Crystal, Symmetry, Method, ε_∞ (r2SCAN)
PbBiO2Br, No. 63, r2SCAN meta-GGA, 5.69